DFT results

V_O + 2H defect complex in low-density amorphous InGaZnO₄ (4.75 g cm⁻³), mean over sites by DD-PBE0 (remark: a learned potential made the glass; not checked against measurements; a larger cell would probably lower r2SCAN's barrier at some sites) => lowest single-hop barrier (charge 0, from two H on metals to H2) 1.45 eV, lowest single-hop barrier (charge 0, from two H on metals to one H on metal and a hydroxyl) 1.51 eV